diffusion of the N self-interstitial along the (10-13) twin boundary in WC-type TaN; r2SCAN (remark: not checked against measurements); migration barrier E<sub>m</sub>, [1-210] direction: 1.06 eV; migration barrier E<sub>m</sub>, [30-3-2] direction: 4.51 eV; excess migration barrier over bulk for the easiest direction: -1.64 eV; migration barrier in the easiest direction minus the bulk's, plus the segregation energy: -6.03 eV
rhenium in P6<sub>3</sub>/mmc, Mn diffusion via vacancies, on Re's site, paired with a vacancy of Re; optB86b-vdW on r2SCAN geometries (remark: not checked against measurements); migration barrier in all three dimensions: 1.56 eV; maximum saddle-point energy of the dopant-moving jumps, with the lowest dopant–vacancy pair as zero: 1.35 eV; solute–vacancy binding energy (positive = attractive): 0.06 eV
Ta<sub>4</sub>N<sub>5</sub> in I4/m, interstitial La (La<sub>i</sub>) diffusion; RPBE on r2SCAN geometries (remark: not checked against measurements; a lower path may be missing); activation energy for migration in the [001] direction: 4.98 eV; upper-bound activation energy for migration in three dimensions: 5.02 eV; formation energy of the highest transition state for La migration, referenced to bulk La: 7.61 eV
Ni2Si in Pnma, Zn migration by the vacancy mechanism, on Ni's site, paired with a vacancy of Ni, axes b < a < c; RPBE on r2SCAN geometries (remark: not checked against measurements; activation energies built on it missed their lab check); activation energy for migration in the [010] direction: 1.01 eV; upper-bound activation energy for migration in three dimensions: 1.25 eV; maximum saddle-point energy of the dopant-moving jumps, with the lowest dopant–vacancy pair as zero: 1.00 eV
IrAl in Pm-3m, Rh diffusion via vacancies, on Ir's site, paired with a vacancy of Ir; r2SCAN (remark: not checked against measurements; the ideal crystal is unstable in this method; an upper bound; activation energies built on it missed their lab check); migration barrier in all three dimensions: 5.09 eV; maximum saddle-point energy of the dopant-moving jumps, with the lowest dopant–vacancy pair as zero: 4.90 eV
diffusion of the O self-interstitial along the (120) twin boundary in monoclinic HfO2, charge -2; DD-PBE0 (remark: the same calculation in r2SCAN missed its lab check; no finite-size charge correction; may depend on the cell's width); E<sub>m</sub> (in-plane, ⊥ [001]): 1.39 eV; excess migration barrier over bulk for the easiest direction: 0.08 eV
ScAl in Pm-3m, Bi migration by the vacancy mechanism, on Al's site, paired with a vacancy of Al; r2SCAN (remark: not checked against measurements; the whole cell distorts, so it may depend on the cell's size; an upper bound; activation energies built on it missed their lab check); migration barrier in all three dimensions: 2.69 eV; maximum saddle-point energy of the dopant-moving jumps, with the lowest dopant–vacancy pair as zero: 1.94 eV
tantalum diboride in P6/mmm, interstitial Re (Re<sub>i</sub>) diffusion; RPBE on r2SCAN geometries (remark: not checked against measurements); activation energy for migration within the (001) plane: 3.04 eV; upper-bound activation energy for migration in three dimensions: 4.34 eV; formation energy of the highest transition state for Re migration, referenced to bulk Re: 10.93 eV; energy of the true interstitial relative to the lowest-energy configuration, in which it occupies a host site: 2.24 eV; migration barrier for purely interstitial diffusion, without occupying a host lattice site: 1.67 eV
niobium nitride in P-6m2, interstitial Pd (Pd<sub>i</sub>) diffusion; RPBE on r2SCAN geometries (remark: not checked against measurements); activation energy for migration within the (001) plane: 1.72 eV; upper-bound activation energy for migration in three dimensions: 2.38 eV; formation energy of the highest transition state for Pd migration, referenced to bulk Pd: 12.41 eV
cubic boron arsenide, interstitial Au (Au<sub>i</sub>) diffusion, path: the lowest for long-range travel, charge +1; HSE06 (remark: not checked against measurements); migration barrier: 0.76 eV; ΔV<sub>m</sub> (> 0 if the migration barrier rises under compression): 4.8 Å3; biaxial strain sensitivity of the activation energy for migration, (001) plane, tension positive, signed minimum over orientations: -99 meV/%; strain derivative of the migration barrier for biaxial strain in the (001) plane (tensile positive), maximum over orientations: -1 meV/%; lower limit over orientations of the slope of hopping barrier versus tensile strain, uniaxial loading along [110]: -115 meV/%; max. dE_m/dε over orientations (uniaxial stress ∥ [110], tensile ε > 0): 115 meV/%
ruthenium monosilicide in Pm-3m, Rh diffusion via vacancies, on Ru's site, paired with a vacancy of Ru; optB86b-vdW on r2SCAN geometries (remark: not checked against measurements; an upper bound; sensitive to the numerical settings; activation energies built on it missed their lab check); migration barrier in all three dimensions: 3.83 eV; maximum saddle-point energy of the dopant-moving jumps, with the lowest dopant–vacancy pair as zero: 3.00 eV
vanadium aluminum carbide in P6<sub>3</sub>/mmc, Na diffusion via vacancies, on Al's site, paired with a vacancy of Al; PBEsol on r2SCAN geometries (remark: not checked against measurements; activation energies built on it missed their lab check); activation energy for migration within the (001) plane: 0.80 eV; maximum saddle-point energy of the dopant-moving jumps, with the lowest dopant–vacancy pair as zero: 0.45 eV